DFT results

| compound | case | theory | elastic dipole P at charge 0, with P$_{ij}$ = P δ$_{ij}$ (positive for expansion of the host) [eV] |
|---|---|---|---|
| zinc-blende AsGa | Nb on the Ga site (Nb$_{Ga}$), global-minimum configuration found for each charge state | DD-r²SCAN | 4.1 |